Simulation summary

Task: estimate the ωB97M-V/SMD//B3LYP-D4 result for the aqueous oxidation of the Si-H bond of SiH2(OH)-H by H2O2 (3 further explicit waters, etchant at 1 mol/L, multistep oxidation) (remark: this method missed its lab check).
Answer: overall free-energy barrier ΔG‡ (25 °C, largest climb from the reactants or any earlier minimum) 116.4 kJ mol⁻¹, per-bond log10 TST rate (rate in s⁻¹) for 1 M etchant at T = 25 °C -7.6 and log_10 of the per-bond second-order Eyring rate constant (M⁻¹ s⁻¹) at 25 °C in the dilute limit -7.6

Task: estimate the ωB97M-V/C-PCM//B3LYP-D4 result for aqueous Si-Si bond cleavage of SiF2-Si by HF2⁻ plus NH4⁺, ten-atom silicon cage capped with H, edge site, as on the (100) face (cluster model) (3 extra explicit H2O, [preassociated etchant] = 1 M, associative mechanism) (remark: this method missed its lab check; no saddle was found, so a constrained structure stands in for it).
Answer: free energy of the second transition state (Si–Si bond breaking) with respect to the isolated reactants at 25 °C 52.7 kJ mol⁻¹

Task: estimate the r2SCAN molecular dynamics result for the recoil ejection of O from the surface of bare bixbyite Y2O3(111) (kick 25° from the outward normal at a random open azimuth to the O atom, which has 3 O-Y bonds to the surface and is outermost, 1.94 nm² cell at 0 K, one trajectory after a recoil of 12.43 eV).
Answer: potential energy change ΔV at 5.22 fs along the trajectory 1.26 eV, potential energy change ΔV at 10.07 fs along the trajectory 3.34 eV, potential energy change ΔV at 15.52 fs along the trajectory 5.35 eV, potential energy change ΔV at 22.82 fs along the trajectory 6.71 eV, potential energy change ΔV at 30.88 fs along the trajectory 7.47 eV and potential energy change ΔV at 40.75 fs along the trajectory 7.92 eV

Q: What does ωB97M-V/SMD//B3LYP-D4 give for the H2O2 + Si(OH)3(SbH2) reaction yielding H2O + Si(OH)3(OSbH2) in water (solutes in molecular (undissociated) form, 1 M in pure water, implicit solvation only) (remark: checked against only a few measurements)?
A: The Gibbs free energy of reaction at 25 °C is -435.1 kJ mol⁻¹ and the change in electronic energy on reaction is -450.1 kJ mol⁻¹.

Q: What does LAK on r2SCAN geometries give for a Ga atom (bonded to 5 O; 3.92 Å from the defect) (the lower in coupling of 2 such) at an O vacancy holding one H (charge +1; as H on metal; the missing O was bonded to 3 In and 1 Ga; nearest metals Ga at 1.9 Å, In at 2.1 Å, In at 2.3 Å, In at 2.7 Å and In at 3.6 Å) in amorphous In-Ga oxide (In:Ga = 1:2) (remark: such values missed their lab check; a learned potential made the glass; the sign means little, as η is near 1)?
A: The C_Q (e²qQ/h) of ⁷¹Ga is -22.4 MHz.

Task: estimate the HSE06 ΔSCF on r2SCAN+rVV10 geometries result for an F atom (bonded to Cl, and to Ti of the surface) of intact adsorbed ClF3 on hydroxylated anatase TiO2(001) surface (4.7 terminal OH/nm²) (adsorbate coverage of 0.78 per nm²) (remark: not checked against measurements; the real surface's full reconstruction is left out; partly dissociated, with a bond stretched by over 18%; less sure, as electrons probably drifted into a level that the hole pulls down).
Answer: F 1s binding energy shift with respect to the mean F bonded to Cl in the free ClF3 molecule (3 atoms) -1.23 eV

Q: What does rev-vdW-DF2 give for the reaction MoCp(CO)2(NO)* → MoCp(CO)(NO)* + CO* on Mo(111) (remark: this method missed its lab check; an adsorbate's ring lies on the surface, and has nearly left its metal; it probably has a faster way to split)?
A: The activation barrier relative to the adsorbed reactant is 0.13 eV.

Task: estimate the r2SCAN on HSE06 geometries result for Sc on La's site in hexagonal La2O3 (P-3m1) (charge +1, spin 1/2, about Cs symmetry, nucleus: O with 1 Sc at 2.01 Å and 3 La at 2.45 to 2.62 Å, 3.01 Å from the atom with the most spin, mean of 2 alike).
Answer: eQV_zz/h at the ¹⁷O nucleus -1.44 MHz and Voronoi atomic spin population ρ 0.062 electrons

Task: estimate the PBE0-D3(BJ)/SMD//B3LYP-D4 result for the aqueous oxidation of the Si-P bond of SiH2(OH)-PH2 (a cluster model of phosphorus-doped silicon) by H2O2 with HCl (3 explicit H2O added, c(etchant) = 1 mol/L, etchant parts already associated, alternative path other than the lowest, multistep oxidation) (remark: this method missed its lab check).
Answer: overall free-energy barrier ΔG‡ (25 °C, largest climb from the reactants or any earlier minimum) 82.0 kJ mol⁻¹

Q: What does HSE06-D3(BJ)//r2SCAN+rVV10 with a ωB97M-V cluster correction give for the etch step (*Si)SiCl3 + H(g) → *Si• + SiHCl3(g) (H• breaking the last Si-Si back bond; once the site has reacted with 2 Cl2) on Cl-terminated Si0.5Ge0.5(100)-(2×1) surface with one Cl per dimer atom (Si site with initial bonds d(Si–Cl) = 2.05, 2.06 and 2.06 Å, d(Si–Si) = 2.46 Å, A_cell = 1.22 nm²) (remark: not checked against measurements; includes the strain of a crowded layer; one random arrangement of the alloy)?
A: The binding energy of the reactant on the surface before reaction (negative if bound) is 0.03 eV.

Task: estimate the HISS result for V_O + S near the interface of a-Al2O3 on a-InGaZnO4 (0.4 Å into the a-Al2O3 from interface 2) (remark: one site in one model; a metastable level in HSE06; the defect moves or rebonds away from this site; includes a wider rearrangement of the stack; an unsure charge correction; its depth differs with its charge; the same calculation in HSE06 missed its lab check).
Answer: thermodynamic transition level ε(+6/+4) relative to the valence band maximum of amorphous InGaZnO4 2.35 eV

Q: What does DFT-r2SCAN give for the NbOI2-type monolayer NbOFCl oriented with F above and Cl below (coherent switching, fixed cell) (remark: not checked against measurements)?
A: The ΔE_sw is 10.84 meV per 8-atom cell.

Task: estimate the DD-PBE0 on HSE06 geometries result for a Ge–Zn defect pair (Ge_{Ga}–Zn_{Ga}) in beta-Ga2O3 (C2/m, #12) (charge +1, spin 1/2, on the Ga site with 4 O at a mean 1.84 Å and the Ga site with 4 O at a mean 1.84 Å, about C1 symmetry, nucleus: Zn with 4 O at 1.87 to 2.01 Å, part of the defect, 2.01 Å from the atom with the most spin) (remark: the isotropic part lacks core polarization).
Answer: ⁶⁷Zn Fermi contact parameter a -12.3 MHz and ⁶⁷Zn dipolar hyperfine coupling T (A∥ = a_iso + 2T) -1.25 MHz

Task: estimate the LAK on r2SCAN geometries result for an In atom (bonded to 6 O; 3.85 Å from the defect) at an O vacancy holding one H (charge -1; as H on metal; the missing O was bonded to 2 In and 2 Zn; nearest metals Zn at 1.8 Å, Zn at 1.9 Å, In at 2.1 Å, In at 2.6 Å and Zn at 3.7 Å) in a-InGaZnO (In:Ga:Zn = 3:1:1) (remark: such values missed their lab check, which had only other elements; a learned potential made the glass; it may ionize in a larger cell; metals trap two of the electrons, and in HSE06 such forms are almost never as stable as charge +1).
Answer: C_Q (e²qQ/h) of ¹¹⁵In 125 MHz

Q: What does DFT-HSE06 give for interstitial hydrogen close to the interface of a HfO2/SiO2 bilayer on (001)-oriented Si0.75Ge0.25 biaxially strained to the Si lattice constant (0.0 Å into the Si0.75Ge0.25 from interface 1, the upper (001) face of Si0.75Ge0.25 against SiO2, bonded to 1 Ge + 1 Si at charge +1, bonded to 1 Si at charge -1) (remark: one site in one model; this method missed its lab check; includes rebonding)?
A: The defect level above the Si0.75Ge0.25 VBM for a change of charge from +1 to 0 with atoms frozen in the initial-state geometry is 0.88 eV, the reorganization energy in the final charge state, q = +1 → 0 is 0.37 eV, the defect level above the Si0.75Ge0.25 VBM for a change of charge from 0 to +1 with atoms frozen in the initial-state geometry is 0.15 eV, the reorganization energy in the final charge state, q = 0 → +1 is 0.35 eV and the ΔQ = (Σ m_i ΔR_i²)^½ between charge states +1 and 0 is 6.3 amu^½ Å.

Task: estimate the ωB97M-V//ωB97X-D3(BJ) result for gaseous Mg(NHMe)(NEtMe) (name: (ethylmethylamido)(methylamido)magnesium) (remark: not checked against measurements).
Answer: vertical ionisation energy (VIE) 7.38 eV, first adiabatic ionization energy 7.10 eV, adiabatic electron affinity 0.16 eV and vertical photodetachment energy of the anion 0.77 eV